Computed values

formula, symmetry, system, theory, remark, result
(0 0 1) Ta5S2 surface, No. 139, -, r2SCAN+rVV10, -, surface energy 0.38 J/m2
SnV4O12, No. 15, -, r2SCAN+rVV10, -, shear modulus 50 GPa; Young's modulus 123 GPa
La2MgNiO6, R-3, -, "strained cells' levels (r2SCAN, without spin-orbit coupling)", -, electrons' deformation potential 1.6 eV
BaSrLuBiO6, No. 7, "gap: HSE06, wavelength: 302, thickness: 500", r2SCAN with independent particles and HSE06's gap, -, spread of the onset of absorption between polarisations 0.04 eV; absorption coefficient at 302 nm 13.81 per μm; limiting solar efficiency of a film 500 nm thick 0.6 %; electronic permittivity by independent particles 4.19; Abbe number 19.9
K2Na3SiP3, No. 62, -, HSE06+D3, -, calculated band gap 1.54 eV
Cu2ZnGeTe4, I-42m, -, HSE06, -, calculated least direct gap 0.50 eV; calculated band gap with spin-orbit coupling 0.17 eV
CaSnN2, No. 33, -, HSE06, -, formation energy -0.42 eV/atom
Ba3RuO6, P21/c, -, r2SCAN, -, depth of absorption at 30.4 nm by TDDFT 25.0 nm; depth of absorption at 58.4 nm by TDDFT 6.5 nm; reflectance at 30.4 nm by TDDFT 1.07 %; reflectance at 58.4 nm by TDDFT 10.5 %
In2V2O7, No. 227, -, r2SCAN, -, formation energy -2.21 eV/atom
Cd2SnGeAs4, No. 82, -, r2SCAN+rVV10, -, free path beyond which half of the heat is carried at 300 K by the Boltzmann equation in r2SCAN 247.9 nm; share of the heat-carrying phonons' scattering that is by four-phonon collisions at 300 K by the Boltzmann equation in r2SCAN 16.6 %
(0001) SrAl2As2O7 surface, No. 155, -, r2SCAN, -, surface energy 0.80 J/m2
Ti3CuO, No. 63, -, r2SCAN, -, "spread of the superconducting gap over the Fermi surface in r2SCAN, with any correction for spin-orbit coupling 56 %; London penetration depth without defects in r2SCAN, with any correction for spin-orbit coupling 87 nm; coherence length without defects in r2SCAN, with any correction for spin-orbit coupling 85 nm; product of λ and the phonons' mean square energy in r2SCAN, with any correction for spin-orbit coupling 327 meV²; logarithmic mean energy of the phonons that couple in r2SCAN, with any correction for spin-orbit coupling 16.8 meV"
K2NaCuF6, Fm-3m, -, r2SCAN+U, -, largest atomic moment 1.24 μB; magnetisation 0.00 T; lead of parallel spins over the best other order -3 meV per magnetic atom
MnCo2Ga4, P4/mmm, "j: 1.1, double counting: fixed, bands: r2scan, kelvin: 600", "r2SCAN+DMFT at 600 K with J = 1.1 eV and a fixed double counting, paramagnetic, with an assumed rate for phonons", -, paramagnet's resistivity at 600 K by DMFT 117 μΩ cm; paramagnet's Seebeck coefficient at 600 K by DMFT 10.5 μV/K
Nb3B4, No. 71, -, r2SCAN, -, phonon-limited resistivity at 300 K along the best direction 8.02 μΩ cm
thortveitite-type dicalcium diarsenate, -, -, HSE06, -, calculated band gap 5.76 eV
AgCu2SbS4, No. 82, -, r2SCAN+rVV10, -, formation energy -0.24 eV/atom
Zn2SnGeP4, No. 82, -, Boltzmann equation in r2SCAN, -, "share of the lattice thermal conductivity that is tunnelling between modes at 300 K by the Boltzmann equation in r2SCAN 0.24 %; ratio of the best direction's lattice thermal conductivity to the worst's at 300 K by the Boltzmann equation in r2SCAN 1.02; lattice thermal conductivity in its worst direction at 300 K by the Boltzmann equation in r2SCAN 31.99 W/(m K); mean width of the phonons, as a share of their frequency, at 300 K by the Boltzmann equation in r2SCAN 0.63 %; mean lattice thermal conductivity at 300 K by the Boltzmann equation in r2SCAN 32.48 W/(m K)"
SrLa8Co4, I4/m, -, r2SCAN, -, width of the hyperbolic range of photon energy 0.00 eV; chroma C* 1; lightness L* 80; redness a* 1; yellowness b* 1; least plasma energy over polarisations 1.91 eV
Co(SCN)2, C2/m, (112) surface, r2SCAN, -, surface energy 0.08 J/m2
Ni4SnSb12, No. 204, -, r2SCAN, -, root-mean-square Fermi velocity 4.83 10⁵ m/s; plasma frequency along a 3.85 eV; plasma frequency along b 3.85 eV; plasma frequency along c 3.85 eV
CrMnAs2, Pmn21, -, OFR2, -, formation energy -0.30 eV/atom
DyAsTe, No. 62, -, r2SCAN, 4f levels left out, calculated Kane energy of the transition across the least direct gap 1.37 eV
Mg2SbN3, No. 12, -, G0W0@r2SCAN (with r2SCAN's spin-orbit coupling added), -, calculated least direct gap by G0W0 with spin-orbit coupling 3.79 eV; calculated excess of the least direct gap over the band gap by G0W0 with spin-orbit coupling 0.06 eV